Within PET-OMat-S (machine-learned potential), MgCdSi2SbP3 (P1, No. 1) is found to have a bulk elastic modulus of 63 GPa.